Compound	Symmetry	System	Functional	Remark	Result
Sr$_3$RhIn$_3$Sn$_2$	P31m, #157	neutral Sr vacancy ($\mathrm{V_{Sr}}$), 27-atom cell	r2SCAN	doubtful: the average over energy may be far from the value at the Fermi level itself, and can even change the other way	DOS within ~0.4 eV of E$_F$ 0.542 states/eV per atom
Ca$_2$YAu$_3$	Cmmm, #65	neutral antisite Au on the Y sublattice ($\mathrm{Au_{Y}}$), 24-atom cell	r2SCAN+SOC	-	DOS within ~0.4 eV of E$_F$ 0.544 states/eV per atom
Nb4AuSiC2	P-6m2	N substituting for C, 1 in 8	rMS-RPBEl	-	DOS within ~0.4 eV of E$_F$ 0.468 states/eV per atom
Mo3VS6Se2	P-6m2	-	rVV10	-	DOS within ~0.4 eV of E$_F$ 0.127 states/eV per atom; spin polarisation near the Fermi level -10.26 %; maximum spin magnetic moment on a single atom 0.882 μB
Ga$_2$AlN$_2$As	Pm, #6	neutral antisite As on the Ga sublattice ($\mathrm{As_{Ga}}$) (site 1 of 4), 24-atom cell	PBEsol	-	DOS within ~0.4 eV of E$_F$ 0.103 states/eV per atom
TiV5Sn2O2	Amm2	-	r2SCAN	-	DOS within ~0.4 eV of E$_F$ 0.694 states/eV per atom
CrZn$_4$Ir$_4$	Cm, #8	-	LDA	-	DOS within ~0.4 eV of E$_F$ 0.749 states/eV per atom; spin polarisation near the Fermi level 37.02 %; maximum spin magnetic moment on a single atom 1.740 μB
NbNi$_5$	F-43m, #216	-	r2SCAN	-	DOS within ~0.4 eV of E$_F$ 0.887 states/eV per atom
BaMgCu$_2$	R-3m, #166	Pb atom occupying a Mg lattice site ($\mathrm{Pb_{Mg}}$), 1 in 8	r2SCAN	-	DOS within ~0.4 eV of E$_F$ 0.516 states/eV per atom
MgRh$_6$Si$_4$	P-6m2, #187	-	r2SCAN-L	-	DOS within ~0.4 eV of E$_F$ 0.388 states/eV per atom
Ti$_4$Cu$_2$O	Fd-3m, #227	Ge atom occupying a Cu lattice site ($\mathrm{Ge_{Cu}}$), 1 in 8	r2SCAN+D3(BJ)	-	DOS within ~0.4 eV of E$_F$ 0.678 states/eV per atom; spin polarisation near the Fermi level -16.03 %; total spin moment per cell 5.458 μB; maximum spin magnetic moment on a single atom 0.459 μB
MgCo2P2	I4/mmm	-	HSE06	-	DOS within ~0.4 eV of E$_F$ 0.358 states/eV per atom